DFT results

TASK gives interstitial hydrogen near the interface of a HfO$_2$ layer on Ga-terminated GaAs(001) (5.4 Å into the GaAs from interface 2, the lower cation-terminated (001) face of GaAs against HfO2, bonded to 1 As + 1 Ga at charge +1, bonded to 1 Ga at charge -1) (remark: one site in one model; a metastable level in HSE06; the same calculation in HSE06 missed its lab check) a transition level above valence band of GaAs (+1/0) of 1.17 eV.

HISS gives an As vacancy near the interface of pseudomorphic Al$_{0.25}$Ga$_{0.75}$As on GaAs(001) (7.8 Å deep in Al$_{0.25}$Ga$_{0.75}$As from interface 2, site coordinated by 1 Al and 3 Ga) (remark: one site in one model; one charge is only metastable; the same calculation in HSE06 missed its lab check) a transition level above valence band of GaAs (+2/+1) of -0.02 eV.

TASK predicts that an As-site vacancy near the interface of Al$_2$O$_3$ atop As-terminated GaAs(001) (at a depth of 0.7 Å in GaAs, measured from interface 1 between its upper As-terminated (001) face and Al$_2$O$_3$) (remark: one site in one model; includes a wider rearrangement of the stack; the defect moves or rebonds away from this site; the carrier is trapped on other atoms nearby; the same calculation in HSE06 missed its lab check) has a transition level above valence band of GaAs (-1/-2) of 1.48 eV.

HISS gives an As vacancy near the interface of pseudomorphic In$_{0.5}$Ga$_{0.5}$P on GaAs(001) (in GaAs, 7.7 Å from interface 1, bonded to 4 Ga atoms) (remark: one site in one model; the defect moves or rebonds away from this site; not converged with the cell's size; the same calculation in HSE06 missed its lab check) a transition level above valence band of GaAs (-1/-3) of 1.03 eV.